An O atom (bonded to 1 In and 3 Zn; 2.69 Å from the defect) at an O vacancy holding two H (charge +2; as one H on metal and a hydroxyl; the missing O was bonded to 1 In, 1 Ga and 2 Zn; nearest metals Ga at 1.8 Å, In at 2.1 Å, Zn at 2.4 Å, Zn at 2.5 Å and In at 3.5 Å) in amorphous phase of InGaZnO4 (270 K/ps quench) was studied in LAK on r2SCAN geometries (remark: such values missed their lab check; a learned potential made the glass), where its quadrupole coupling C_Q of ¹⁷O equals 1.51 MHz.